First-principles data

NiGeTeO6 (P-31c)
functional: r2SCAN+U
mean phonon frequency (Ni): 187 cm-1
mean phonon frequency (Ge): 286 cm-1
mean phonon frequency (Te): 263 cm-1
mean phonon frequency (O): 507 cm-1

ordered Mg0.25Zn0.75Te (I-42m)
functional: r2SCAN+rVV10
mean phonon frequency (Mg): 239 cm-1
mean phonon frequency (Zn): 137 cm-1
mean phonon frequency (Te): 111 cm-1

Sr3TeS2 (P-3m1)
functional: r2SCAN+rVV10
mean phonon frequency (Sr): 117 cm-1
mean phonon frequency (Te): 100 cm-1
mean phonon frequency (S): 191 cm-1

Ba3Nb2MoO9 (P-3m1)
functional: r2SCAN+U
mean phonon frequency: 301 cm-1
Debye temperature of the mean phonon frequency: 578 K
widest phonon gap: 48 cm-1
zero point energy: 56.0 meV/atom
isochoric specific heat at 298 K: 0.366 J/(g K)